4H-SiC (P63mc) with Sb on 6.25% of the C sites (3.0×10²¹ cm⁻³), periodic array of neutral dopants, site beside 4 Si (hexagonal), at the undoped r2SCAN lattice, site symmetry 3m, no spin-orbit coupling; DFT-r2SCAN (remark: not checked against measurements; another form is close in energy, and other methods may prefer it; the valence band edge is ill-defined); calculated mean energy of the lowest minority-spin Sb p level in the gap (above the valence band edge) 0.040 eV; calculated bottom of the lowest minority-spin Sb p level in the gap (above the valence band edge) -0.22 eV; calculated top of the lowest minority-spin Sb p level in the gap (above the valence band edge) 0.33 eV; filling of the lowest minority-spin Sb p level in the gap 100 %; share on Sb of the lowest minority-spin Sb p level in the gap 37 %